Computed values

- ordered InAs₀.₂₅P₀.₇₅ (P-43m, no. 215), Se on the P site (Se_P), an ordered alloy, in the growth that favours it most, with chemical potentials relative to the elements of -1.31 eV for Se and -0.7 eV for P: r2SCAN+rVV10 with HSE06 band edges (remark: not checked against measurements) ΔEf(q = +1) with the Fermi energy at the VBM -0.73 eV, formation energy for EF in the middle of the band gap -0.16 eV
- Ir (Fm-3m), free-standing 1.16 nm thick (100) film, 6 atomic layers, with 6.7 F atoms/nm² adsorbed in an ordered layer on the top face, 300 K, current along [001]: DFT-r2SCAN (remark: not checked against measurements) Sharvin conductance per unit width with EF shifted by -0.2 eV 21.1 G₀/nm, Sharvin conductance per unit width with EF shifted by -0.1 eV 19.7 G₀/nm, Sharvin conductance per unit width with EF shifted by +0.1 eV 19.3 G₀/nm, Sharvin conductance per unit width with EF shifted by +0.2 eV 18.1 G₀/nm
- Al replacing Rh at an asymmetric grain boundary of CsCl-type RhAl (Σ = 75, boundary planes (3 -4 0) and (2 -11 10), misorientation angle 52.2°), lowest arrangement found, 1.5 antisite atoms per nm²: LAK + Landauer transport (remark: the same calculation in r2SCAN missed its lab check on pure metals' clean boundaries; a lower structure may exist) areal resistance 4.34 fΩ m², R̄ (incident from (3 -4 0) grain) 63.9 %, R̄ (incident from (2 -11 10) grain) 63.6 %, G/A (Landauer) 0.1469 ×10¹⁵ S/m²
- the gas-phase reaction Fe(cod)(CO)3 → Fe(cod)(CO)2 + CO, cod: 1,5-cyclooctadiene: ωB97M-V//PBE0-D3(BJ) (remark: this method missed its lab check; unsure, as CCSD(T) disagrees) bond dissociation enthalpy at 298 K 98.6 kJ mol⁻¹, ΔG_rxn at 298 K and 1 bar 48 kJ mol⁻¹, ΔG_rxn at 500 K and 1 bar 12 kJ mol⁻¹, ΔG_rxn at 700 K and 1 bar -23 kJ mol⁻¹
- gaseous RuF3Cl⁺, doublet, cation of: chlorotrifluororuthenium: ωB97M-V//ωB97X-D3(BJ) (remark: a ground state's spin is unsure) E_elec(S = 3/2) − E_elec(S = 1/2) 0.24 eV
- bare Pt(111), MoF6 adsorbed, 1.07 nm² cell, gas at 10 Pa: transition-state theory on optB88-vdW//r2SCAN+rVV10 (remark: not checked against measurements; a structure isn't fully relaxed; its electronic state is in doubt) log10 of the equilibrium site occupancy (fraction of sites) by the intact molecule at 250 °C, neglecting reactions -6.7
- gaseous (CF3CO)2O, name: trifluoroacetic anhydride: binary-encounter-Bethe (BEB) theory on Hartree-Fock orbitals with an ωB97M-V threshold (remark: not checked against measurements) total electron impact ionisation cross-section at 100 eV 13.6 Å², total electron impact ionisation cross-section at 200 eV 12.8 Å², total electron impact ionisation cross-section at 500 eV 8.63 Å², total electron impact ionisation cross-section at 1000 eV 5.54 Å²
- fluorinated monoclinic HfO2(-111), with 18.3 F per nm², etch step *HfF5 + *O + HF(g) + HF(g) → *HfF5-F + *O-H + HF(g) (HF splitting its H-F bond over HfF5 and O, with a second HF as the proton's relay), 1.31 nm² cell: ωB97M-V//r2SCAN+rVV10 (remark: not checked against measurements; the surface is metastable, as it has a lower form) E_ads of both molecules together before reaction (negative if bound) -1.48 eV
- the gas-phase ligand exchange TaCl5 + Si2H6 → TaHCl4 + SiH3SiH2Cl: r2SCAN-D4//ωB97X-D3(BJ) (remark: not checked against measurements) heat of reaction ΔH at 298 K 42.5 kJ mol⁻¹
- GaAs, Ba on the Ga site (Ba_Ga): r2SCAN with HSE06 band edges (remark: this method missed its lab check) highest thermodynamically stable charge state 1 e, lowest stable charge state -1 e
- pristine Mo(110), reaction Hf(NMe2)4 → Hf(NMe2)3* + NMe2* (Hf(NMe2)4 = tetrakis(dimethylamido)hafnium) at a full inhibitor layer of ethanol (bound by EtOH → C2H5O* + ½ H2; 5.9 per nm²), less one molecule per cell,, 1.54 nm² cell, gas at 10 Pa: transition-state theory on optB88-vdW//r2SCAN+rVV10 (remark: not checked against measurements; a product has no bond to the surface, and might desorb; the inhibitors move aside, over an unknown barrier; the product can fall back, so it assumes a further step that takes 1 s; the reference layer relaxed to a lower form; with estimated vibrations) log10(r_net / s⁻¹) per site at 150 °C, competing reactions neglected -32.0, log10(r_net / s⁻¹) per site at 250 °C, competing reactions neglected -29.5, log10(r_net / s⁻¹) per site at 350 °C, competing reactions neglected -27.9
- amorphous In-Ga-Zn oxide (In:Ga:Zn = 2:1:2), O atom (neighbours Zn at 2.05 Å (which has 4 O), In at 2.16 Å (5 O), In at 2.32 Å (5 O), In at 2.32 Å (5 O)), defect-free, quenched sample 1, 1 eV broadening, energy scale calibrated to ZnO's measured peak: LAK with a full core hole on r2SCAN geometries (remark: not checked against measurements; a learned potential made the glass) oxygen K-edge photoabsorption cross section at peak 1 of 5 1.07 Mb, X-ray absorption cross-section σ at the 2nd of 5 O K-edge peaks 0.53 Mb, O K-edge NEXAFS cross section at the 3rd of 5 maxima 0.57 Mb, O K-edge absorption cross section at the 4th of 5 peaks 0.57 Mb, O K-edge absorption cross section at the 5th of 5 peaks 0.44 Mb
- polar orthorhombic (Pca21) ZrO2 with Y on 3.12% of the cation sites, Ga on 3.12% of the cation sites and compensating vacancies on 1.56% of the O sites, stress-free, one quasi-random Zr30YGaO63 cell, lowest unconstrained path found for polarization reversal in 32 formula units: r2SCAN+rVV10 (remark: not checked against measurements; its saddle is one of uniform reversal) ΔEsw (switching barrier) 23.1 meV per formula unit
- gas-phase reaction VF → V + F: a collision-limit estimate on PBE0-D3(BJ) (remark: not checked against measurements; a ground state's spin is unsure) upper-bound log10 k(p→∞) at 200 °C, with k in s⁻¹ -48.4, upper-bound log10 k(p→∞) at 300 °C, with k in s⁻¹ -37.3, upper-bound log10 k(p→∞) at 400 °C, with k in s⁻¹ -29.5
- amorphous SiO2 with 4.1 OH per nm², reaction [C4H10O3P]* + Ru(tmm)(CO)3 → [C4H10O3P]Ru(tmm)(CO)2* + CO (Ru(tmm)(CO)3 = tricarbonyl(trimethylenemethane)ruthenium) at a full inhibitor layer of butylphosphonic acid (bound by BuPO3H2 + OH* → PC4H10O3* + H2O; 3.4 per nm²), less one molecule per cell,, 1.45 nm² cell, gas at 10 Pa: transition-state theory on r2SCAN+rVV10 (remark: not checked against measurements; one patch of a glass that a learned potential made; the slab has a lower form; with estimated vibrations) Arrhenius activation energy for desorption of the gaseous product at 250 °C 0.24 eV, log10 A (s⁻¹) for desorption of the gaseous product at 250 °C 15.1, base-10 logarithm of the product desorption rate constant in s⁻¹ at 250 °C 12.9
- bimolecular gas-phase exchange IrCl(CO)₃ + Zn(C₂H₅)₂ → Ir(C₂H₅)(CO)₃ + Zn(C₂H₅)Cl: transition-state theory with Eckart tunneling on PW6B95-D3(BJ)//ωB97X-D3(BJ) (remark: not checked against measurements; overstated, as the saddle lies below the reactants) log10 rate constant (cm3 molecule-1 s-1, 100 °C, high-P limit) -14.3, log10 rate constant (cm3 molecule-1 s-1, 200 °C, high-P limit) -14.7, log10 rate constant (cm3 molecule-1 s-1, 300 °C, high-P limit) -14.9, log10 rate constant (cm3 molecule-1 s-1, 400 °C, high-P limit) -15.1
- reaction [SrF(H₂O)₇]⁺(aq) ⇌ [SrF(OH)(H₂O)₆](aq) + H⁺(aq): r2SCAN-D4/SMD//B3LYP-D4 with 12 explicit outer waters (remark: the same calculation in ωB97M-V/SMD missed its lab check; the method's mean absolute error on like measurements is 2.6 log units) pK_a at 25 °C 10.6
- 3-layer MoS₂ with AbA BcB CaC stacking, sites lettered from the bottom, anions in capitals, doped by two symmetric gates, carriers at 300 K, atoms held fixed, steps are vacuum above minus below, each extrapolated to the plane midway between the outermost atoms: rev-vdW-DF2 (remark: the same calculation in r2SCAN+rVV10 missed its lab check) electrostatic potential difference across the stack at a hole concentration of 3×10¹³ cm⁻² -70.0 mV, electrostatic potential difference across the stack at a hole concentration of 1×10¹³ cm⁻² -105.0 mV, electrostatic potential difference across the stack at a hole concentration of 0.3×10¹³ cm⁻² -119.7 mV, ΔV (undoped) -126.3 mV, electrostatic potential difference across the stack at an electron concentration of 0.3×10¹³ cm⁻² -112.8 mV, electrostatic potential difference across the stack at an electron concentration of 1×10¹³ cm⁻² -85.7 mV
- Sn_6 cluster on graphene, unreacted with the surface: r2SCAN+rVV10 (remark: this method missed its lab check) energy of the heaped or upright form less the flat-lying form -1.37 eV
- am-InGaZnO₄, In atom (neighbours O at 2.05, 2.10, 2.17, 2.19 and 2.21 Å; nearest metal Ga at 2.97 Å; 2.49 Å from the defect) at an O vacancy (charge +1; the missing O was bonded to 3 In and 1 Zn; nearest metals In at 1.8 Å, Zn at 1.9 Å, In at 2.5 Å, In at 2.6 Å and Ga at 3.5 Å): DFT-r2SCAN (remark: not checked against measurements; a learned potential made the glass; this method's Ga and In couplings were 30 to 70% too small in two measured radicals; the isotropic part lacks core polarization; this form is never the stable one in HSE06) A_iso(¹¹⁵In) -22.6 MHz, smallest-magnitude principal value of the ¹¹⁵In hyperfine tensor -20.0 MHz, ¹¹⁵In A-tensor principal value (middle by absolute value) -23.8 MHz, ¹¹⁵In hyperfine coupling tensor principal component (largest in magnitude) -24.2 MHz
- e + TaCl₂Br₂ → Cl + TaClBr₂+ + 2e (dissociative ionization, gas phase): ωB97M-V//ωB97X-D3(BJ) (remark: not checked against measurements) minimum energy thermochemically required for the reaction at 0 K 11.85 eV
- pristine W(110), reaction Zr(NMe2)4 → C8H23N4Zr* + H* (by C-H scission; Zr(NMe2)4 = tetrakis(dimethylamido)zirconium) at a full inhibitor layer of bis(dimethylamino)dimethylsilane (bound by SiMe2(NMe2)2 → SiC4H12N* + C2H6N*; 1.3 per nm²), 1.48 nm² cell: rev-vdW-DF2//r2SCAN+rVV10 (remark: not checked against measurements) ΔE‡ relative to the separated reactants 0.93 eV, Ea from the adsorbed state 1.60 eV, shift of the transition-state energy by the inhibitor, inhibited less uninhibited surface, each at its best site 4.14 eV
- rhombohedral LaAlO₃, O vacancy (V_O), in its lowest form at each charge: DFT-r2SCAN (remark: rough, as the host's stress is far from linear; the supercell may bias an open shell's anisotropy; not checked against measurements) ∂E^f/∂ε_biax, (001) plane, tensile ε > 0, q = +1, EF = VBM 23 meV/%, strain derivative of the defect formation energy for uniaxial stress along [100] (tensile strain positive), charge state +1, EF at the VBM, minimum over defect orientations -21 meV/%, strain coefficient of the formation energy (tension positive) for uniaxial loading along [100] with free lateral relaxation, most positive over orientations, charge +1, Fermi level at EV 18 meV/%
- (10-10)-plane 180° domain wall of wz-Al₀.₈₃₃Mg₀.₀₈₃Si₀.₀₈₃N, the zigzag inversion boundary IDB*, one random arrangement of 216 sites: r2SCAN+rVV10 (remark: not checked against measurements) σDW 265 mJ/m², average barrier to domain-wall displacement by one step with the wall constrained to stay planar 535 mJ/m²